Task: estimate the transition-state theory on RPBE with r²SCAN+rVV10's prefactor result for an isolated Fe adatom at the A step of stepped Cu(111) (square microfacet) (remark: the same calculation in r2SCAN+rVV10 missed its lab check on barriers; the prefactor is assumed, and may be tenfold off).
Answer: rate per path of descending the step by exchange (25 °C) 3.4e+07 s⁻¹, rate per path of descending the step by exchange (100 °C) 3.2e+08 s⁻¹, rate per path of descending the step by exchange (250 °C) 4e+09 s⁻¹ and rate per path of descending the step by exchange (400 °C) 1.6e+10 s⁻¹